Within PBEsol, GaSc2AlB2N6 in Cm (remark: doubtful: it includes the strain energy of another functional's geometry) is found to have an E_mix (ref. GaAl₃B₂N₆ and GaSc₃B₂N₆, both Cm) of 17.67 meV per atom.